First-principles data

splitting of CH₃C(C)CH* into co-products CH₃CC* and CH* on the (110) face of tungsten was studied in harmonic transition-state theory on r²SCAN+rVV10//rev-vdW-DF2 (remark: the same calculation in rev-vdW-DF2 missed its lab check on barriers), where its log10 of the forward rate coefficient in s⁻¹ at 200 °C equals 8.7, its log10 of the forward rate coefficient in s⁻¹ at 300 °C equals 9.4, its log10 of the forward rate coefficient in s⁻¹ at 400 °C equals 9.9 and its lg(k_rev/s⁻¹) at 300 °C, site-normalised, unit coverages equals -3.5.
the reaction (Cp)* + O* → cyclo[CCHCHCHCH]* + OH* on Co(0001) was studied in harmonic transition-state theory on r²SCAN+rVV10//rev-vdW-DF2 (remark: the same calculation in rev-vdW-DF2 missed its lab check on barriers), where its log₁₀(k1/s⁻¹), forward step, per site with θ = 1 for each adsorbed reactant, T = 200 °C equals 1.5, its log₁₀(k1/s⁻¹), forward step, per site with θ = 1 for each adsorbed reactant, T = 300 °C equals 3.5, its log₁₀(k1/s⁻¹), forward step, per site with θ = 1 for each adsorbed reactant, T = 400 °C equals 5.0 and its lg(k_rev/s⁻¹) at 300 °C, site-normalised, unit coverages equals 10.0.
the elementary step Ta(CH₃)₃Cl₂* → Ta(CH₂)(CH₃)₂Cl₂* + H* on the N-terminated (101̄1) surface of ε-phase TaN was studied in harmonic transition-state theory on optB88-vdW//rev-vdW-DF2 (remark: the same calculation in rev-vdW-DF2 missed its lab check on barriers; it probably has a faster way to split), where its log10 of the forward rate coefficient in s⁻¹ at 200 °C equals 9.7, its log10 of the forward rate coefficient in s⁻¹ at 300 °C equals 10.3, its log10 of the forward rate coefficient in s⁻¹ at 400 °C equals 10.7, its lg(k_rev/s⁻¹) at 300 °C, site-normalised, unit coverages equals -1.9 and its log10 of the reaction probability per incident gas molecule at 300 °C equals 0.0.
the fragmentation of surface-bound Ru(acac)(CO) into Ru(CO) and acac adsorbates on ruthenium (101̄1) (acac: acetylacetonate) was studied in harmonic transition-state theory on optB88-vdW//rev-vdW-DF2 (remark: the same calculation in rev-vdW-DF2 missed its lab check on barriers; the barrier may be too low, as DFT didn't follow the whole path), where its log10 of the forward rate coefficient in s⁻¹ at 200 °C equals 4.9, its log10 of the forward rate coefficient in s⁻¹ at 300 °C equals 6.3, its log10 of the forward rate coefficient in s⁻¹ at 400 °C equals 7.4 and its lg(k_rev/s⁻¹) at 300 °C, site-normalised, unit coverages equals 5.8.
Within harmonic transition-state theory on RPBE//rev-vdW-DF2, the dissociation of adsorbed Al(CH₃)₂Cl into adsorbed Al(CH₃)₂ and Cl on the Al/Rh-terminated RhAl(110) surface is found to have a log10 of the forward rate coefficient in s⁻¹ at 200 °C of 11.5, a log10 of the forward rate coefficient in s⁻¹ at 300 °C of 11.7, a log10 of the forward rate coefficient in s⁻¹ at 400 °C of 11.9, a lg(k_rev/s⁻¹) at 300 °C, site-normalised, unit coverages of 12.1 and a log10 of the reaction probability per incident gas molecule at 300 °C of -2.1.
Within harmonic transition-state theory on RPBE//rev-vdW-DF2, the fragmentation of Ta(CH₃CH(CH₂)CH₃)(CH₃)₃Cl into Ta(CH₃)₃Cl and CH₃CH(CH₂)CH₃ (all adsorbed) on the aluminum-terminated (110) facet of Al₃Ta is found to have a log10 of the forward rate coefficient in s⁻¹ at 200 °C of 8.2, a log10 of the forward rate coefficient in s⁻¹ at 300 °C of 9.0, a log10 of the forward rate coefficient in s⁻¹ at 400 °C of 9.5 and a lg(k_rev/s⁻¹) at 300 °C, site-normalised, unit coverages of -6.0.
Within harmonic transition-state theory on RPBE//rev-vdW-DF2, CH₃OH(ads) → CH₂OH(ads) + H(ads) on Ir(111) at a F precoverage of 3.9 nm⁻² (A = 1.03 nm²) is found to have a log10 of the forward rate coefficient in s⁻¹ at 200 °C of 3.2, a log10 of the forward rate coefficient in s⁻¹ at 300 °C of 4.9, a log10 of the forward rate coefficient in s⁻¹ at 400 °C of 6.0 and a lg(k_rev/s⁻¹) at 300 °C, site-normalised, unit coverages of 6.3.
the reaction Al(iPr-amd)I* → Al(iPr-amd)* + I* on Al/Ni-terminated NiAl(110) (iPr-amd: N,N'-diisopropylacetamidinate) was studied in harmonic transition-state theory on r²SCAN+rVV10//rev-vdW-DF2 (remark: the same calculation in rev-vdW-DF2 missed its lab check on barriers; a bond is so stretched that an adsorbate may be little more than its pieces), where its log10 of the forward rate coefficient in s⁻¹ at 200 °C equals 9.9, its log10 of the forward rate coefficient in s⁻¹ at 300 °C equals 10.3 and its log10 of the forward rate coefficient in s⁻¹ at 400 °C equals 10.6.
the elementary step Zn(C₂H₅)₂* → Zn(C₂H₅)* + C₂H₅* on Mo(110) at an F precoverage of 10.7 nm⁻² (A = 1.12 nm²) was studied in harmonic transition-state theory on rev-vdW-DF2 (remark: this method missed its lab check on clean surfaces' barriers; the layer rearranges into a higher form than its reference, and a lower one may exist; an adsorbed state may be short-lived; the layer has a lower arrangement that the search missed; no saddle, as the path falls straight to the products; may be too fast, as any rise to the separated fragments isn't counted), where its log10 of the forward rate coefficient in s⁻¹ at 200 °C equals 10.8, its log10 of the forward rate coefficient in s⁻¹ at 300 °C equals 11.1 and its log10 of the forward rate coefficient in s⁻¹ at 400 °C equals 11.3.
Within harmonic transition-state theory on optB88-vdW//rev-vdW-DF2, the reaction W(CH3C(CH2)(CH3)N)((CH3)3CN)* → W((CH3)3CN)* + CH3C(CH2)(CH3)N* on Si-terminated tetragonal WSi2(112) (remark: the same calculation in rev-vdW-DF2 missed its lab check on barriers; the saddle has no imaginary mode on a rigid slab) is found to have a log10 of the forward rate coefficient in s⁻¹ at 200 °C of -4.9, a log10 of the forward rate coefficient in s⁻¹ at 300 °C of -1.8, a log10 of the forward rate coefficient in s⁻¹ at 400 °C of 0.4 and a lg(k_rev/s⁻¹) at 300 °C, site-normalised, unit coverages of -0.1.
Within harmonic transition-state theory on optB88-vdW//rev-vdW-DF2, the elementary step CH₂CHC* + O* → CHCHC* + OH* on Rh(111) (remark: the same calculation in rev-vdW-DF2 missed its lab check on barriers) is found to have a log₁₀(k1/s⁻¹), forward step, per site with θ = 1 for each adsorbed reactant, T = 200 °C of -0.4, a log₁₀(k1/s⁻¹), forward step, per site with θ = 1 for each adsorbed reactant, T = 300 °C of 2.0, a log₁₀(k1/s⁻¹), forward step, per site with θ = 1 for each adsorbed reactant, T = 400 °C of 3.6 and a lg(k_rev/s⁻¹) at 300 °C, site-normalised, unit coverages of 4.7.
Within harmonic transition-state theory on rev-vdW-DF2, the HfN(100) surface step HfNF(a) → HfF(a) + N(a) (Hf/N-terminated face) (remark: this method missed its lab check on barriers; the saddle has no imaginary mode on a rigid slab; the program warned about an electronic state) is found to have a log10 of the forward rate coefficient in s⁻¹ at 200 °C of -20.4, a log10 of the forward rate coefficient in s⁻¹ at 300 °C of -14.5 and a log10 of the forward rate coefficient in s⁻¹ at 400 °C of -10.3.